* an O vacancy near the interface of amorphous HfO2 on monolayer WSe2, 6.3 Å into the amorphous HfO2 from interface 1, at a site bonded to 3 Hf: TASK (remark: one site in one model; one charge is only metastable; the same calculation in HSE06 missed its lab check) thermodynamic charge transition level ε(+1/0) relative to the valence band maximum of monolayer WSe₂ 2.26 eV